{"formula": "rhombohedral MnZrO3", "sg": "R3c", "xc": "r²SCAN", "formation energy from the elements [eV/atom]": -2.96}
{"formula": "hexagonal HfNbInC", "sg": "P6_3mc", "xc": "r²SCAN", "formation energy from the elements [eV/atom]": -0.68}
{"formula": "monoclinic Zn3Al2S6", "sg": "Cm", "xc": "r²SCAN", "formation energy from the elements [eV/atom]": -1.10}
{"formula": "monoclinic ZnWO4", "measured": "formation enthalpy -1230.9 kJ/mol (monoclinic, 298 K)", "xc": "r²SCAN", "formation energy from the elements [eV/atom]": -2.14}
{"formula": "Y3Bi2Te", "sg": "Immm", "xc": "r²SCAN", "formation energy from the elements [eV/atom]": -1.29}
{"formula": "monoclinic Sc3SbO7", "sg": "P2_1", "xc": "HSE06", "formation energy from the elements [eV/atom]": -2.96}
{"formula": "orthorhombic Ba2In2O5", "sg": "Pbca", "xc": "r²SCAN", "formation energy from the elements [eV/atom]": -2.25}
{"formula": "cubic BaW4O12", "sg": "Im-3m", "xc": "r²SCAN", "formation energy from the elements [eV/atom]": -2.45}
{"formula": "rhombohedral Ga3O3(PO4)", "sg": "R3m", "xc": "r²SCANh", "formation energy from the elements [eV/atom]": -2.24}
{"formula": "rhombohedral K3Cu(CN)4", "sg": "R3c", "xc": "r²SCAN+rVV10", "formation energy from the elements [eV/atom]": -0.34}
{"formula": "tetragonal HgZnBe2Se4", "sg": "I-42m", "xc": "r²SCAN+rVV10", "formation energy from the elements [eV/atom]": -0.68}
{"formula": "orthorhombic LiLa2Sn6", "sg": "Cmm2", "case": "no spin", "xc": "r²SCAN", "formation energy from the elements [eV/atom]": -0.55}
{"formula": "In5Te6", "sg": "C2/m", "xc": "r²SCAN+rVV10", "formation energy from the elements [eV/atom]": -0.41}
{"formula": "monoclinic LiSO3Cl", "sg": "C2/m", "xc": "r²SCANh", "formation energy from the elements [eV/atom]": -1.57}
{"formula": "cubic langbeinite Na2Mg2(SO4)3", "xc": "r²SCAN", "formation energy from the elements [eV/atom]": -2.05}
{"formula": "cubic Ho2O3", "sg": "Ia-3", "measured": "formation enthalpy -1882 kJ/mol (298 K)", "xc": "r²SCAN+rVV10", "formation energy from the elements [eV/atom]": -4.00}
{"formula": "tetragonal SrRu2Zn2B", "sg": "P4/mmm", "xc": "r²SCAN", "formation energy from the elements [eV/atom]": -0.25}
{"formula": "orthorhombic Sc4Te3", "sg": "Cmmm", "xc": "r²SCAN", "formation energy from the elements [eV/atom]": -0.95}
{"formula": "hexagonal CaAl2P2", "sg": "P6_3/mmc", "xc": "HSE06", "formation energy from the elements [eV/atom]": -0.86}
{"formula": "cubic La3MgO", "sg": "Pm-3m", "xc": "r²SCAN+rVV10", "formation energy from the elements [eV/atom]": -1.33}
{"formula": "tetragonal Sr2Sb", "sg": "I4/mmm", "xc": "r²SCAN+rVV10", "formation energy from the elements [eV/atom]": -1.06}
{"formula": "FeSi-type RuSi", "measured": "RuSi (phase not stated): formation enthalpy -84.5 kJ/mol, or -0.438 eV/atom (298 K)", "xc": "HSE06", "formation energy from the elements [eV/atom]": -0.86}
{"formula": "tetragonal MgZnS2", "sg": "I-42d", "xc": "HSE06", "formation energy from the elements [eV/atom]": -1.26}
{"formula": "tetragonal CaCe2ThN4", "sg": "I4/mmm", "xc": "r²SCAN", "formation energy from the elements [eV/atom]": -1.64}
{"formula": "hexagonal Ca4GdBi3", "sg": "P-6c2", "xc": "r²SCAN", "formation energy from the elements [eV/atom]": -0.97}
{"formula": "orthorhombic Tb2FeCo2", "sg": "Cmce", "xc": "r²SCAN", "formation energy from the elements [eV/atom]": -0.08}
{"formula": "cubic TiTaOs2", "sg": "Fm-3m", "xc": "r²SCAN", "formation energy from the elements [eV/atom]": -0.57}
{"formula": "orthorhombic SrAg4Cd", "sg": "Cmmm", "xc": "r²SCAN", "formation energy from the elements [eV/atom]": -0.21}
{"formula": "tetragonal Ag8Cd", "sg": "I4/mmm", "xc": "r²SCAN", "formation energy from the elements [eV/atom]": -0.02}
{"formula": "trigonal GeSb4S4", "sg": "P-3m1", "xc": "r²SCAN+rVV10", "formation energy from the elements [eV/atom]": -0.15}
{"formula": "Ba3Mo2O9", "sg": "R-3c", "xc": "r²SCAN+rVV10", "formation energy from the elements [eV/atom]": -2.85}
{"formula": "heterosite FePO4", "measured": "formation enthalpy -299.6 kcal/mol (heterosite)", "xc": "r²SCAN+U", "formation energy from the elements [eV/atom]": -2.19}